Computed values

thermal atomic layer deposition of Ir by sequential exposure of Ir(211) to (η⁵-C₅H₅)Ir(C₂H₄)₂ and H$_{2}$, doses: 10 Pa for 2 s then 100 Pa for 10 s, with 5 s purges by a mean-field microkinetic model on RPBE//rev-vdW-DF2 (worse than guessing on published processes) (remark: this model missed its lab check; every site acts as a step edge in the model; the precursor already loosens a ligand as it lands; the model has no sink for the precursor's carbon, so any that stays limits growth) => lowest temperature of the ALD window (scanned from 50 to 400 °C) 50 °C
gallium nitride, substitutional Zn impurity at the Ga site complexed with a substitutional Fe impurity at the Ga site (Zn$_{\mathrm{Ga}}$–Fe$_{\mathrm{Ga}}$), charge 0, spin 2, about C1 symmetry, nucleus: Ga with 4 N at 1.94 to 1.97 Å, 3.21 Å from the atom with the most spin by r2SCAN on HSE06 geometries => quadrupole coupling eQVzz/h of ⁶⁹Ga 8.70 MHz, net spin on the atom (in its Voronoi cell) 0.012 electrons